PBEsol run on PbSn (space group Pmma), (100)-oriented surface, film 7.1 angstroms in thickness finished: surface energy per unit area = 0.43 J/m2
PBEsol run on Fe3Ni2, (110)-oriented film, around 8 Å thick, {321} surface in the parent cubic setting, substitutional Ru on the outermost Fe sites finished: work function φ = 4.80 eV
PBE run on WGeSi (space group I4mm), Al incorporated on the Si sublattice, on 1 of 9 sublattice sites finished: N(E) within ~0.4 eV of E_F = 0.226 states/eV per atom
PBEsol run on YScInN3 (space group I4mm), C incorporated on the N sublattice (next to 4 In, 1 Sc and 1 Y), on 1 of 15 sublattice sites finished: net μ_spin per cell = 0.905 μ_B, highest spin magnetic moment among all atomic sites = 0.287 μ_B
HSE06@PBE run on InGaAlAs3, (11-20)-oriented film, thickness: approx. 8 Å, indexing: ordered cell, substitution: P for outermost As finished: calculated direct band gap = 2.044 eV
MACE-MPA-0 (machine-learned potential) run on GeSi4C4Sn (space group Cm), neutral C vacancy (site 2 of 4), pure-element reservoirs, 30-atom supercell finished: ΔE_f = 2.00 eV
r2SCAN run on AlB2-type YB2 (space group P6/mmm) finished: elastic stiffness c33 = 358.6 GPa, elastic stiffness c44 = 166.9 GPa, Poisson's ratio (Voigt–Reuss–Hill average) = 0.142, polycrystalline longitudinal sound velocity = 8.647 km s⁻¹, aggregate shear-wave velocity V_S = 5.586 km s⁻¹, Debye temperature Θ_D from the average sound velocity = 794.0 K
PBEsol run on TiN, (001)-oriented surface, film 10.5 angstroms in thickness finished: average nearest-neighbour interatomic distance = 2.059 angstrom, extent of the slab's atomic coordinates along the surface normal = 8.538 angstrom, closest atom–atom distance = 1.992 angstrom